Q: What does r²SCAN+U and HSE06 give for cubic nickel iodine boracite (Ni3B7O13I)?
A: The vibrational frequency with the highest IR intensity is 973 cm^-1, the integrated molar absorption coefficient of the strongest IR band is 10132 km/mol, the total integrated IR intensity is 21624 km/mol and the ω_LO,max is 1245 cm^-1.

Task: estimate the PBEsol with spin–orbit coupling result for W3Mo in P4/mmm.
Answer: a-axis resistivity at 300 K 6.0 uOhm cm and ρ_c(300 K) 5.9 uOhm cm

Q: What does HSE06 with spin–orbit coupling give for Cu2Mg2Ca3As4 in P-3m1, #164?
A: The intrinsic charge-carrier density (n_i, 600 K) is 1.1e+16 cm^-3 and the intrinsic charge-carrier density (n_i, 900 K) is 3.7e+17 cm^-3.

Q: What does r2SCAN give for ZnLa2BaO5 in I4/mcm, #140?
A: The static k value is 31.0.
Measurements on it find a static permittivity of 20.3 (ceramic, microwave frequency).

Task: estimate the r2SCAN result for Bi2TiO5 in Cmc21.
Answer: pressure coefficient of the highest-frequency mode -8.8 cm-1/GPa, Grueneisen coefficient of the highest-lying vibrational mode -0.39 and K_0 39 GPa

Q: What does r2SCAN give for MgS in R3m, #160 (calculated at 600 K)?
A: The κ_L ∥ a (within one 100 nm grain) is 9.5 W/(m·K), the single-grain lattice thermal conductivity κ_l (b axis, 100 nm grain) is 9.5 W/(m·K) and the lattice thermal conductivity along the c axis within a single 100 nm grain is 8.1 W/(m·K).

Task: estimate the r²SCAN with spin–orbit coupling result for CuGaS2 in Pmn21 (remark: The undoped crystal's own electrons and holes change the coefficient by 10 μV/K or more up to 10¹⁹ per cm³ at 300 K, up to 10²⁰ at 600 K and up to 10²⁰ at 900 K, and the second set's often at heavier doping and lower temperature too. Those values, of which some even have their sign reversed, hang on the gap, and on giving electrons and holes the same relaxation time. r2SCAN can close a real gap. HSE06 gives these bands a gap of 0.73 eV).
Answer: undoped electrical conductivity over relaxation time along the a axis at 300 K 1.2 ×10¹⁸ per Ω m s, undoped electrical conductivity over relaxation time along the a axis at 600 K 3.2 ×10¹⁸ per Ω m s, undoped electrical conductivity over relaxation time along the a axis at 900 K 5.8 ×10¹⁸ per Ω m s, undoped electrical conductivity over relaxation time along the b axis at 300 K 0.44 ×10¹⁸ per Ω m s, undoped electrical conductivity over relaxation time along the b axis at 600 K 1.2 ×10¹⁸ per Ω m s and undoped electrical conductivity over relaxation time along the b axis at 900 K 2.1 ×10¹⁸ per Ω m s

Q: What does r2SCAN give for Zr10Ge7 in P-31m?
A: The temperature coefficient of resistivity at 300 K is 0.36 % per K, the electrical resistivity at 77 K is 9.7 uOhm cm, the resistivity of a 8 nm nanowire along the most favorable of the three axes at 300 K is 41 uOhm cm, the current-weighted average electron MFP ⟨ℓ⟩ at 300 K is 4.5 nm, the Drude momentum relaxation time at 300 K is 12 fs and the electronic thermal conductivity LσT at 300 K (Wiedemann–Franz) is 11 W/(m·K).